DFT results

formula & symmetry & theory & result \\
\hline
Zr2Co2Sn & Cmmm & DFT (r2SCAN) & states at the Fermi level per eV per atom of its element (Zr 4d) 0.85; states at the Fermi level per eV per atom of its element (Co 3d) 0.41; states at the Fermi level per eV per atom of its element (Sn 5s) 0.048; states at the Fermi level per eV per atom of its element (Sn 5p) 0.27 \\
orthorhombic TiMnP & Pnma & DFT (r2SCAN) & states at the Fermi level per eV per atom of its element (Ti 3d) 0.30; states at the Fermi level per eV per atom of its element (Mn 3d) 0.27; states at the Fermi level per eV per atom of its element (P 3p) 0.026 \\
CrMn2InN & P4/mmm & DFT (r2SCAN) & states at the Fermi level per eV per atom of its element (Cr 3d) 0.64; states at the Fermi level per eV per atom of its element (Mn 3d) 0.53; states at the Fermi level per eV per atom of its element (In 5s) 0.054; states at the Fermi level per eV per atom of its element (In 5p) 0.25; states at the Fermi level per eV per atom of its element (N 2p) 0.12 \\
tetragonal MgVNi$_2$ & P4/mmm & DFT (r2SCAN) & states at the Fermi level per eV per atom of its element (V 3d) 1.03; states at the Fermi level per eV per atom of its element (Ni 3d) 0.49 \\
monoclinic Ta$_2$Cr$_4$Zn$_3$N$_3$ & C2/c & DFT (r2SCAN) & states at the Fermi level per eV per atom of its element (Ta 5d) 0.40; states at the Fermi level per eV per atom of its element (Cr 3d) 0.77; states at the Fermi level per eV per atom of its element (Zn 3d) 0.012; states at the Fermi level per eV per atom of its element (N 2p) 0.062 \\
rhombohedral Sc$_3$VFe$_8$ & R3m & DFT (r2SCAN) & states at the Fermi level per eV per atom of its element (Sc 3d) 0.28; states at the Fermi level per eV per atom of its element (V 3d) 0.50; states at the Fermi level per eV per atom of its element (Fe 3d) 0.42 \\
orthorhombic YAg$_2$Sb$_2$ & Cmcm & DFT (r2SCAN) & states at the Fermi level per eV per atom of its element (Y 4d) 0.33; states at the Fermi level per eV per atom of its element (Ag 4d) 0.039; states at the Fermi level per eV per atom of its element (Sb 5s) 0.028; states at the Fermi level per eV per atom of its element (Sb 5p) 0.30 \\
monoclinic Ce$_3$PrPm$_2$N$_6$ & C2/m & DFT (r2SCAN) & states at the Fermi level per eV per atom of its element (Ce 5d) 0.17; states at the Fermi level per eV per atom of its element (Ce 4f) 1.50; states at the Fermi level per eV per atom of its element (Pr 5d) 0.36; states at the Fermi level per eV per atom of its element (Pm 5d) 0.31; states at the Fermi level per eV per atom of its element (N 2p) 0.035 \\